Calculated properties

crystal & theory & remark & result \\
\hline
trigonal Co$_{2}$AlSi$_{2}$ (01$\bar{1}$1) with a cubic Al (100) overlayer, fit 4 & r2SCAN+rVV10 & - & ideal work of separation (W$_{sep}$) 2.53 J/m2; shortest distance across the interface 2.33 angstrom; ΔΦ (Al relative to Co$_{2}$AlSi$_{2}$) -0.245 eV \\
monoclinic Ta$_{2}$O$_{5}$ (111) with a monoclinic ScNbO$_{4}$ (010) overlayer & r2SCAN+rVV10 & - & ideal work of separation (W$_{sep}$) 1.13 J/m2; shortest distance across the interface 2.04 angstrom; interfacial dipole -0.0943 eV \\
cubic LaTe (100) with an orthorhombic CrB$_{4}$ (001) overlayer & r2SCAN+rVV10 & - & ideal work of separation (W$_{sep}$) 2.08 J/m2; shortest distance across the interface 2.67 angstrom; ΔΦ (CrB$_{4}$ relative to LaTe) 1.84 eV \\
Im-3m Cr(100) on Pnnm In4Se3(010) & r2SCAN+rVV10 & this method failed a lab check: work of separation & ideal work of separation (W$_{sep}$) 1.86 J/m2 \\
R-3m Al4C3(0001) on C2/m NiPS3(001) & r2SCAN+rVV10 & - & ideal work of separation (W$_{sep}$) 0.572 J/m2; shortest distance across the interface 2.74 angstrom; interfacial dipole -0.565 eV \\
cubic Nb$_{3}$Sn (100) with a hexagonal YSi$_{2}$ (10$\bar{1}$1) overlayer & r2SCAN+rVV10 & - & ideal work of separation (W$_{sep}$) 3.17 J/m2; shortest distance across the interface 2.48 angstrom; ΔΦ (YSi$_{2}$ relative to Nb$_{3}$Sn) 0.475 eV \\
P63/mmc Cr2AlC(0001) on F-43m ZnS(111)A & r2SCAN+rVV10 & this method failed a lab check: work of separation & ideal work of separation (W$_{sep}$) 1.91 J/m2 \\
orthorhombic YScO$_{3}$ (100) with a cubic Nb (110) overlayer, fit 2 & r2SCAN+rVV10 & this method failed a lab check: work of separation & ideal work of separation (W$_{sep}$) 2.16 J/m2 \\